{"formula": "InSb₂Se₃", "sg": "C2/m", "xc": "r²SCAN+rVV10", "atomic volume [Å3/atom]": 29.6}
{"formula": "NaMg4As3", "sg": "P4/mmm", "xc": "r²SCAN", "ΔEf [eV/atom]": -0.69}
{"formula": "Li₃TeSe₃Cl", "sg": "R3m", "xc": "r²SCAN+rVV10", "shear modulus [GPa]": 7, "Young's modulus [GPa]": 18}
{"formula": "lanthanum copper phosphide (La₂Cu₆P₅)", "sg": "I4/mmm", "xc": "r²SCAN", "ρ [g/cc]": 6.39, "signed distance to the hull of all other phases (positive above) [meV per atom]": 10, "energy of cohesion [eV/atom]": 4.37, "Fermi-level density of states [per eV per atom]": 0.36}
{"formula": "hafnium germanate", "sg": "I4₁/amd", "case": "temperature: 1200", "xc": "PET-MAD corrected by r²SCAN, by classical dynamics", "mean CLTE, 300 K to 1200 K (MD, DFT-corrected potential) [ppm/K]": 5.2}
{"formula": "zircon-type lutetium vanadate", "sg": "I4₁/amd", "xc": "HSEsol", "calculated direct band gap [eV]": 4.58, "ρ [g/cc]": 6.43, "experiment": "band gap 3.8 eV (single crystal), density 6.23 g/cm³ (zircon type)"}
{"formula": "samarium vanadium antimonide (SmVSb₃)", "sg": "Pbcm", "xc": "r²SCAN", "atomic volume [Å3/atom]": 24.9}
{"formula": "barium manganese oxide (BaMn₂O₄)", "sg": "Pbcn", "xc": "r²SCAN+U", "shear modulus [GPa]": 41, "Young's modulus [GPa]": 107}